Computed values

At the SevenNet-l3i5 (machine-learned potential) level, a substitutional As impurity at the Co site (As_Co) in cubic AlCoMn2 [No. 216] (1 in 8) shows a ΔE_sub of 1.6 eV.
At the r²SCAN+rVV10 level, Fe substituting for Ti in TiS [P63/mmc] (1 in 18) (remark: doubtful: the cells may be in different spin or electronic states, so their differences needn't come from the stated change) shows a ΔE_sub of 2.3 eV.
According to PBEsol, La substituting for Ba in BaAu3Si [C2/m] (1 in 6) has a ΔE_sub of -0.3 eV.
According to SevenNet-l3i5 (machine-learned potential), a substitutional Pb impurity at the Sb site (Pb_Sb) (site 2 of 2) in tetragonal La8Sb5Te [No. 82] (1 in 10) has a ΔE_sub of 1.2 eV.
At the PBEsol level, Sb substituting for Sn in CuSn2 [Fm-3m] (1 in 16) (remark: doubtful) shows a ΔE_sub of 0.1 eV.
At the PET-OMat-S (machine-learned potential) level, Au substituting for Co in La5CoSn [P4/mmm] (1 in 4) shows a ΔE_sub of -1.2 eV.
According to SG4, a substitutional Ga impurity at the Ge site (Ga_Ge) in orthorhombic Ag2GeS3 [No. 36] (1 in 6) (remark: doubtful: it includes the strain energy of another functional's geometry) has a ΔE_sub of -0.4 eV.
According to r2SCAN, a substitutional O impurity at the N site (O_N) in tetragonal Sn2Ca4N [No. 141] (1 in 4) has a ΔE_sub of -3.5 eV.
According to r2SCAN, a substitutional Sn impurity at the Sb site (Sn_Sb) in monoclinic In7As5Sb2 [No. 12] (1 in 4) has a ΔE_sub of 0.3 eV.
According to r2SCAN, a substitutional Nb impurity at the In site (Nb_In) in wurtzite InN [No. 186] (1 in 18) has a ΔE_sub of -1.4 eV.
At the r²SCAN+rVV10 level, a substitutional Cd impurity at the In site (Cd_In) in tetragonal InAgMg2Te4 [No. 121] (1 in 5) shows a ΔE_sub of 0.9 eV.
At the HSE06 level, a substitutional As impurity at the Ge site (As_Ge) (next to 2 Ge and 2 Si) in monoclinic Sn3Ge4Si5 [No. 6] (1 in 8) shows a ΔE_sub of 0.5 eV.
At the HSE06 level, a substitutional Bi impurity at the Zr site (Bi_Zr) in tetragonal ZrS [No. 109] (1 in 18) (remark: doubtful: it includes the strain energy of another functional's geometry) shows a ΔE_sub of 5.1 eV.
At the r2SCAN level, a substitutional Cd impurity at the vanadium site (Cd_V) (12-fold site) in tetragonal V3B2 [No. 127] (1 in 18) shows a ΔE_sub of 3.2 eV.
According to WC, a substitutional S impurity at the Bi site (S_Bi) in hexagonal BiBaLi [No. 194] (1 in 8) has a ΔE_sub of -0.9 eV.
According to PBEsol, a substitutional Pb impurity at the Mo site (Pb_Mo) (next to 2 Cu, 8 Mo and 4 Ru) in tetragonal CuRuMo2 [No. 99] (1 in 16) has a ΔE_sub of 1.6 eV.